Calculations on SrCaAu2Ga2 (P-3m1) with r²SCAN+D3(BJ)-ATM+SOC yield a DOS within ~0.2 eV of E<sub>F</sub> of 0.517 states/eV per atom.
With HISS+SOC, we obtain for AgCuGa<sub>2</sub>Se<sub>4</sub> (I-42m) a volume of 23.2 Å³/atom.
With r²SCAN, we obtain for Lu4O4H3F (Pm) a directionally averaged hole effective mass (harmonic mean) of 0.866 m0, a largest normal-mode wavenumber at the simulation cell's Brillouin-zone center of 1136 cm⁻¹ and a ΔH<sub>mix</sub> relative to LuOH (R-3m) and LuOF (R-3m) of 8.367 meV/atom.
With RPA@r²SCAN, we obtain for BrFILa (R3m) a formation enthalpy of -2.89 eV/atom.
With HSE06+D3(BJ), we obtain for GaIn<sub>5</sub>S<sub>3</sub>Se<sub>3</sub> (P3m1) (+2.25% equibiaxial strain in (0001), other strain components zero) a theoretical E<sub>g</sub> of 1.01 eV.
Calculations on Ag<sub>2</sub>Cs<sub>2</sub>S<sub>3</sub>SeZr (P1) with MACE-MPA-0 (machine-learned potential) yield a formation enthalpy of -1.04 eV/atom.
Calculations on AsTa<sub>3</sub> (Pm-3n) (fixed V<sub>3</sub>As cell) with BEEF-vdW yield a theoretical E<sub>g</sub> of 0.00 eV.
With BLYP, we obtain for ordered Si<sub>0.5</sub>Ge<sub>0.125</sub>Sn<sub>0.375</sub> (P-43m) a lowest zone-centre optic mode frequency (negative when imaginary) of 75.62 cm⁻¹.